Simulation summary

At the r²SCAN+rVV10 level, a neutral tellurium vacancy (site 5 of 6) in monoclinic ordered W₀.₂₅Mo₀.₇₅S₀.₅Te₁.₅ [Cm] (24-atom cell) (remark: doubtful) shows a net spin magnetisation per cell of 0.222 μ_B and a maximum atom-resolved spin moment of 0.125 μ_B.

At the PBEsol level, aluminum substituting for gallium (site 2 of 2) in tetragonal manganese gallate [I4̄] (1 in 10) shows a net spin magnetisation per cell of 25 μ_B and a maximum atom-resolved spin moment of 4.094 μ_B.

According to PBEsol, P substituting for S (site 1 of 3) in Cd2Zn4S3Se3 [P3m1] (1 in 12) (remark: doubtful) has a net spin magnetisation per cell of 0.260 μ_B and a maximum atom-resolved spin moment of 0.019 μ_B.

At the LDA level, silver substituting for zinc in monoclinic ordered Rb₂Cd₀.₅Zn₀.₅Sn [C2/m] (1 in 4) (remark: doubtful: the moment doesn't fit the electron count, so bands are partly filled on this k-mesh) shows a net spin magnetisation per cell of 0.750 μ_B and a maximum atom-resolved spin moment of 0.272 μ_B.

According to r2SCAN, silver substituting for germanium in alpha-cristobalite germanium dioxide [P4₁2₁2] (1 in 8) has a net spin magnetisation per cell of 1 μ_B and a maximum atom-resolved spin moment of 0.203 μ_B.

At the optB88-vdW level, a neutral hydrogen vacancy in rhombohedral YHBrI [R3m] (28-atom cell) shows a net spin magnetisation per cell of 1 μ_B and a maximum atom-resolved spin moment of 0.247 μ_B.

According to r2SCAN, bismuth substituting for titanium (5-fold site) in titanium dioxide(B) (1 in 12) has a net spin magnetisation per cell of 1 μ_B and a maximum atom-resolved spin moment of 0.137 μ_B.

According to PBEsol+SOC, a neutral I interstitial in Ra2AsI [R-3m] (28-atom cell) has a net spin magnetisation per cell of 0.951 μ_B and a maximum on-site orbital magnetic moment (absolute value) of 0.002 μ_B.

At the optPBE-vdW level, molybdenum substituting for nickel in L12 MnNi₃ [Pm3̄m] (16.7% Mo) (remark: doubtful) shows a net spin magnetisation per cell of 6.539 μ_B and a maximum atom-resolved spin moment of 2.772 μ_B.

At the LDA level, rhodium substituting for magnesium (site 1 of 2) in trigonal magnesium orthosilicate [P3̄m1] (1 in 12) shows a net spin magnetisation per cell of 1 μ_B and a maximum atom-resolved spin moment of 0.774 μ_B.

According to r²SCAN+D3(BJ), cesium substituting for barium (7-fold site) in orthorhombic Ba₃VO₆ [Cmc2₁] (8.33% Cs) (remark: doubtful: the cells may differ in a second way, such as a distortion that only some of them made, so their differences needn't come from the stated change) has a net spin magnetisation per cell of 5 μ_B.

According to PBEsol, antimony substituting for selenium in a sheet of chromium selenide bromide (1 in 12) (remark: doubtful: the moment doesn't fit the electron count, so bands are partly filled on this k-mesh) has a net spin magnetisation per cell of 35.22 μ_B and a maximum atom-resolved spin moment of 2.895 μ_B.

At the LDA level, cadmium substituting for thallium in cubic Tl₂ReCl₆ [Fm3̄m] (1 in 8) (remark: not the ground state) shows a net spin magnetisation per cell of 11 μ_B and a maximum atom-resolved spin moment of 2.059 μ_B.

At the r²SCAN+rVV10 level, a neutral platinum antisite on the nickel site (site 3 of 3) in rhombohedral PtNi₃O₆ [R3] (40-atom cell) shows a net spin magnetisation per cell of 0.000 μ_B and a maximum atom-resolved spin moment of 1.647 μ_B.

According to r2SCAN, chlorine substituting for oxygen in cubic Ra₂FeTaO₆ [Fm3̄m] (1 in 24) (remark: not the ground state) has a net spin magnetisation per cell of 19 μ_B.

According to LDA, oxygen substituting for fluorine (site 1 of 3) in monoclinic CuZnF₅ [C2/c] (1 in 20) (remark: not the ground state; doubtful) has a net spin magnetisation per cell of 0.000 μ_B and a maximum atom-resolved spin moment of 0.000 μ_B.

According to PBEsol, a neutral selenium vacancy (site 5 of 7) in trigonal ordered Cd₀.₅Zn₀.₅Se₀.₈₇₅Te₀.₁₂₅ [P3m1] (48-atom cell) (remark: doubtful) has a net spin magnetisation per cell of 0.104 μ_B and a maximum atom-resolved spin moment of 0.009 μ_B.

At the r²SCAN+rVV10 level, Co substituting for Sn in α-SnS [Pnma] (1 in 16) shows a net spin magnetisation per cell of 3 μ_B and a maximum atom-resolved spin moment of 2.353 μ_B.

At the LAK level, niobium substituting for tin in NaCl-type tin selenide (6.25% Nb) shows a net spin magnetisation per cell of 3 μ_B and a maximum atom-resolved spin moment of 2.087 μ_B.

At the PBEsol level, fluorine substituting for oxygen (site 1 of 2) in orthorhombic barium peroxide [Cmce] (1 in 16) shows a net spin magnetisation per cell of 1 μ_B and a maximum atom-resolved spin moment of 0.122 μ_B.

According to r²SCAN+rVV10, potassium substituting for barium in tetragonal BaLa₂S₄ [I4̄2d] (1 in 4) (remark: doubtful) has a net spin magnetisation per cell of 0.927 μ_B.

At the r²SCAN+rVV10 level, W substituting for Bi in Bi4Si3O12 [I-43d] (1 in 8) shows a net spin magnetisation per cell of 3 μ_B.

At the r²SCAN+rVV10 level, Fe substituting for Ti in Sr3Ti2SnO9 [P-3m1] (1 in 4) shows a net spin magnetisation per cell of 4 μ_B and a maximum atom-resolved spin moment of 3.377 μ_B.

At the PBEsol level, bismuth substituting for titanium in rhombohedral Sc₂MnTiO₆ [R3] (1 in 4) shows a net spin magnetisation per cell of 19 μ_B and a maximum atom-resolved spin moment of 4.008 μ_B.